Calculated properties

[HSEsol] Ni₂SiO₄ (Fd3̄m): unit cell dimension a = 7.974 Å [measured: a = 8.044 Å (spinel, single crystal, single-crystal X-ray diffraction)]
[r²SCANh] Tl2Cd2(SO4)3 (P213): unit cell dimension a = 10.399 Å [measured: a = 10.385 Å (langbeinite)]